Pb3PF11 in Amm2, #38
functional: hybrid DFT (HSE06)
theoretical smallest direct gap: 6.38 eV